DFT results

Crystal	Symmetry	Case	Functional	Remark	Result	observed
Pb3CdTe4	Cmmm	-	PBEsol	-	Hill-averaged shear modulus G$_{H}$ 21.67 GPa; E$_{VRH}$ 56.40 GPa; Poisson's ratio (Voigt–Reuss–Hill average) 0.301; polycrystalline P-wave velocity 3.050 km/s; shear sound speed (polycrystalline) 1.627 km/s; Debye temperature from elastic constants 171.3 K	-
cubic Cl$_{6}$Rb$_{2}$Re(111) surface	Fm$\bar{3}$m, #225	5.7 Å thick	r2SCAN	not the ground state	net spin moment 0.33 μB/atom	-
Ag2CuAsO4	P1	Hg substituting for Ag (8-fold site), 1 in 10	HSE06	-	calculated HOMO-LUMO gap 1.073 eV; net spin magnetization integrated over the cell 1 μ_B; maximum spin magnetic moment on a single atom 0.630 μ_B	-
rhombohedral Fe$_{5}$Pt	R$\bar{3}$m, #166	-	HSE06	not the ground state	calculated electronic band gap 0.00 eV	-
TaPd8	I4/mmm	-	PET-MAD-S 1.6 (machine-learned potential)	-	Hill-averaged shear modulus G$_{H}$ 61.35 GPa; E$_{VRH}$ 164.1 GPa; elastic stiffness constant C$_{11}$ 271.0 GPa; elastic stiffness constant C$_{12}$ 89.62 GPa; elastic stiffness constant C$_{13}$ 142.1 GPa; elastic stiffness constant C$_{33}$ 223.0 GPa	-
cubic CuHfMgZn(110) surface	F$\bar{4}$3m, #216	6.7 Å thick	PBEsol	-	workfunction 4.33 eV	-
CuI2O6	P21	N substituting for O (site 3 of 6), 1 in 24	r2SCAN	-	net spin magnetization integrated over the cell 5 μ_B; maximum spin magnetic moment on a single atom 0.795 μ_B	-
rhombohedral ordered In$_{0.5}$Ga$_{0.5}$P(11$\bar{2}$0) surface	R$\bar{3}$m, #166	8.0 Å thick	HSE06	-	calculated electronic band gap 1.48 eV	bulk In0.5Ga0.5P (alloy): band gap = 1.99 eV (13 K, direct)